Calculated properties

With DFT-r2SCAN, we obtain for ScInZr2N4 in R3m an a-axis lattice constant of 3.251 angstrom and a length of lattice vector c of 31.72 angstrom.
Calculations on an atomically thin sheet of monoclinic BiSbTe3 in P2/m (1 layer) with r²SCAN+D3(BJ) yield an electron affinity χ of 4.26 eV.
Calculations on trigonal FeMnTe2 in P-3m1 with AM05 yield a magnetization M of 1.21 μB/atom.
Calculations on In3Sb2P in I-4m2 with DFT-PBE yield a largest normal-mode wavenumber at the simulation cell's Brillouin-zone center of 253.9 cm^-1.
Calculations on a neutral In-site vacancy in trigonal GaIn2Te3 in P-3m1 (24-atom cell) with DFT-PBE yield an electronic density of states near the Fermi level (within about 0.4 eV) of 0.351 states/eV per atom.
With MACE-MPA-0+D3(BJ) (machine-learned potential), we obtain for HfPt2Se6 in C2/m a lowest zone-center optical phonon frequency (negative if imaginary) of 28.14 cm^-1.
Calculations on tetragonal GeSiW(1 1 0) in I4mm (7.0 Å film) with DFT-PBE yield a work function Φ of 4.32 eV.
Calculations on BeZnS2 in P-4m2 with DFT-PBE yield a mean electronic dielectric constant ε∞ of 5.592, a n_avg (long-wavelength limit, mean over directions) of 2.365 and a birefringence (ne − no) of 0.027.
Calculations on trigonal CNNb4S2(11-20) in P-3m1 (8.3 Å film) with AM05 yield an electronic density of states near the Fermi level (within about 0.2 eV) of 0.554 states/eV per atom.
With DFT-PBE, we obtain for LiAgNb2N3F3 in C2 a cell volume per atom of 13.4 A^3/atom.
Calculations on NdOI in P4/nmm with LDA (VWN) yield a magnetization M of 1.00 μB/atom.
With DFT (LDA), we obtain for an atomically thin sheet of rhombohedral AlCdInS4 in R3m (2 layers) (remark: doubtful) an electron affinity χ of 4.75 eV.